DFT results

## TiTaNbC3 (I4mm)
GGA-PBE results
near-Fermi-level density of states (DOS, window half-width ≈ 0.2 eV): 0.336 states/eV per atom

## rock-salt ScN (Fm-3m), +0.8% uniaxial strain along [110]
WC results
near-Fermi-level density of states (DOS, window half-width ≈ 0.2 eV): 0.028 states/eV per atom

## rock-salt ZrN (Fm-3m)
RPBE results
near-Fermi-level density of states (DOS, window half-width ≈ 0.2 eV): 0.339 states/eV per atom
mean magnitude of the group velocity on the Fermi surface: 10.12 10⁵ m/s

## InPd (P-6m2), on the lattice of LiPd
r²SCAN results
near-Fermi-level density of states (DOS, window half-width ≈ 0.2 eV): 0.229 states/eV per atom
mean magnitude of the group velocity on the Fermi surface: 10.78 10⁵ m/s
Drude plasma energy ħω_p averaged over directions: 7.644 eV
Drude plasma frequency for light polarized in the basal plane: 6.537 eV
ħω_p,c: 9.477 eV
direction-averaged resistivity scaling figure of merit (ρ_0λ): 10.37 10⁻¹⁶ Ω m²

## AuCu (P4/mmm), at the lattice parameters of NiCu
r²SCAN results
near-Fermi-level density of states (DOS, window half-width ≈ 0.2 eV): 0.190 states/eV per atom
mean magnitude of the group velocity on the Fermi surface: 13.69 10⁵ m/s

## SrIr2 (Fd-3m)
r²SCAN results
near-Fermi-level density of states (DOS, window half-width ≈ 0.2 eV): 0.948 states/eV per atom
Drude plasma energy ħω_p averaged over directions: 3.454 eV
direction-averaged resistivity scaling figure of merit (ρ_0λ): 13.22 10⁻¹⁶ Ω m²

## Nb2ZrC (P6_3/mmc), at the lattice parameters of Nb2InC
GGA-PBE results
near-Fermi-level density of states (DOS, window half-width ≈ 0.2 eV): 1.042 states/eV per atom

## TiGe3 (I4/mmm), at the lattice parameters of TiGa3
rev-vdW-DF2 results
near-Fermi-level density of states (DOS, window half-width ≈ 0.2 eV): 0.583 states/eV per atom
mean magnitude of the group velocity on the Fermi surface: 4.505 10⁵ m/s